First-principles data

DyWC2 (Pnma); r2SCAN; C11: 404 GPa; C12: 138 GPa; C13: 146 GPa; C22: 321 GPa; C23: 154 GPa; C33: 392 GPa
Ge3 Pt2 (R-3c); r2SCAN; calculated energy band gap: 0.0 eV
Br2 Cl4 Ta1 Tl2 (C2/m); r2SCAN+rVV10; separation of the two highest valence bands in the VBM spin channel: 2.43 eV
Ca4 O19 Ta6 (I23); r2SCAN; shear modulus G: 33.1 GPa; Young's modulus: 89.7 GPa; ν: 0.35; D_calc: 6.49 g cm⁻³; bulk modulus (K): 103 GPa; universal anisotropy factor A_U: 3.4
As1 Nd1 O1 Zn1 (P4/nmm); r2SCAN; number of 4p electrons per arsenic atom in filled states: 4.5; barycentre of the filled part of the As 4p band referenced to the valence band edge E_v: -2.60 eV; number of 2p electrons per oxygen atom in filled states: 4.8; barycentre of the filled part of the O 2p band referenced to the valence band edge E_v: -3.87 eV
Al4 Ba1 Ga3 (P4/mmm); r2SCAN; Ba 5d partial density of states at the Fermi level per eV per Ba atom: 0.11; Ga 4s partial density of states at the Fermi level per eV per Ga atom: 0.041; Ga 4p partial density of states at the Fermi level per eV per Ga atom: 0.16; Al 3p partial density of states at the Fermi level per eV per Al atom: 0.12
Se1 Zr1 (P63/mmc); r2SCAN; shortest Zr–Se bond length: 2.75 Å
Rb2InAcCl6 (P21/c); r2SCAN+rVV10; EFG V_zz (Rb): 2.15 ×10²¹ V/m²; η_Q(Rb): 0.98; magnitude of the Rb quadrupole coupling constant: 6.94 MHz; Rb NQR frequency ν_NQR (highest line): 3.99 MHz; EFG V_zz (In): 1.63 ×10²¹ V/m²; η_Q(In): 0.98
Al5 Fe2 Zr1 (Cmme); r2SCAN; shortest Fe–Al bond length: 2.48 Å; shortest Zr–Al bond length: 2.79 Å
La4 N2 Se1 Te2 (C2/m); HSE06; calculated direct gap E_g^dir: 1.34 eV; bandgap calculated with spin–orbit coupling (SOC): 1.21 eV; calculated smallest direct gap including spin–orbit coupling (SOC): 1.21 eV
As1 Hf1 Ta1 (Pnma); r2SCAN; mean atomic volume: 18 A^3/atom
Cs2PdSb2 (Cmcm); r2SCAN+rVV10; calculated energy band gap: 0.9 eV
Ba1 Cs2 O12 Os3 (R-3m); r2SCAN; R at λ = 450 nm: 32 %; R at λ = 550 nm: 20 %; R at λ = 633 nm: 14 %; R at λ = 650 nm: 13 %
Pd1 Rh1 Sn4 Sr2 (Amm2); r2SCAN; N(E_F): 0.39 per eV per atom
In4 Ni1 Pr1 (Cmcm); r2SCAN; ε_2^inter(0.5 eV): 73; ε_2^inter(0.75 eV): 50; ε_2^inter(1 eV): 42; ε_2^inter(1.25 eV): 34; ε_2^inter(1.5 eV): 30; ε_2^inter(2 eV): 26
Cu1 Fe1 Zn2 (R-3m); r2SCAN; N(E_F): 0.39 per eV per atom
MgZrCdTl (Pmmm); r2SCAN; free-carrier plasma frequency: 4.13 eV; √⟨v_F²⟩: 6.07 ×10⁵ m/s; figure of merit ρ_0λ: 19.1 ×10⁻¹⁶ Ω m²; ω_p,min: 4.09 eV; highest plasma frequency ω_p in any direction: 4.16 eV; ρ × λ (best axis): 17.8 ×10⁻¹⁶ Ω m²
As1 Sb2 Te3 Y6 (C2/m); r2SCAN+rVV10; unscreened Drude plasma frequency ħω_p: 3.08 eV; minimum principal-axis bare plasma energy ħω_p,min: 2.67 eV; lowest plasmon frequency: 1.43 eV; optical transparency window width ΔE above the plasmon: 0.00 eV; total solar absorptance of an opaque surface: 60 %; luminous transmittance T_lum for a 10 nm thin film: 55 %
In5 Mg1 Rh6 (Cmmm); r2SCAN; enthalpy of formation: -0.6 eV/atom
Ba1 Ce1 O6 Sr1 Zr1 (P-1); r2SCAN; magnitude of the Sr quadrupole coupling constant: 50.1 MHz; Sr NQR frequency ν_NQR (highest line): 8.30 MHz
Ce1 Ni1 Sn2 (Cmcm); r2SCAN; mean Ce Bader volume: 23.1 Å^3; mean Ni Bader volume: 16.5 Å^3; mean Sn Bader volume: 26.4 Å^3
Y4Zr3O12 (P-1); r2SCAN; C44: 87.0 GPa; C55: 87.1 GPa; C66: 97.5 GPa; C14: -8.1 GPa; C15: 1.8 GPa; C16: 1.8 GPa
K2SnCl4 (Cmmm); r2SCAN+rVV10; number of 3p electrons per potassium atom in filled states: 6.0; barycentre of the filled part of the K 3p band referenced to the valence band edge E_v: -12.52 eV; number of 5s electrons per tin atom in filled states: 1.9; barycentre of the filled part of the Sn 5s band referenced to the valence band edge E_v: -4.50 eV; number of 5p electrons per tin atom in filled states: 1.3; number of 3p electrons per chlorine atom in filled states: 5.6
Be4 Na1 O7 Sb1 (P63mc); r2SCAN; electron band mass: 0.61 m₀
Ga2 In1 N3 (Cc); r2SCAN; EFG V_zz (In): 2.24 ×10²¹ V/m²; η_Q(In): 0.46; magnitude of the In quadrupole coupling constant: 41.8 MHz; In NQR frequency ν_NQR (highest line): 6.84 MHz
Cu1 Mn1 Se2 Te1 Tl1 (P21/m); r2SCAN; ρλ figure of merit along the worst transport axis: 66.9 ×10⁻¹⁶ Ω m²; spin polarization P of the electric current: 73 %
Ba2 Ge1 K4 Sb4 (Cc); r2SCAN+rVV10; average K Bader charge: 0.74 e; average Ba Bader charge: 1.29 e; average Ge Bader charge: -0.08 e; average Sb Bader charge: -1.37 e
F3 Fe1 In1 (I4/mcm); r2SCAN+U; mean atomic volume: 15 A^3/atom
Ba1 Na3 O8 (I4/mmm); r2SCAN; Ba 5d partial density of states at the Fermi level per eV per Ba atom: 0.12; O 2p partial density of states at the Fermi level per eV per O atom: 0.69
As2 Hf6 Pd1 (P-62m); r2SCAN; bulk modulus B: 144 GPa
NaCu2(SO4)2(OH)·H2O (Cm); r2SCAN; mean atomic volume: 10 A^3/atom
Au4 Ge1 La2 Zn3 (P-4m2); r2SCAN; La 5d partial density of states at the Fermi level per eV per La atom: 1.20; La 4f partial density of states at the Fermi level per eV per La atom: 0.11; Au 5d partial density of states at the Fermi level per eV per Au atom: 0.078; Zn 3d partial density of states at the Fermi level per eV per Zn atom: 0.008; Ge 4s partial density of states at the Fermi level per eV per Ge atom: 0.048; Ge 4p partial density of states at the Fermi level per eV per Ge atom: 0.31